DFT results

- LaMg$_{3}$As$_{3}$ (space group Pnma, no. 62): r²SCAN energy of formation -1.05 eV per atom
- Zr4MnNi (space group I422): r²SCAN mean Bader charge (Zr) 0.72 e, mean Bader charge (Mn) -1.14 e, mean Bader charge (Ni) -1.72 e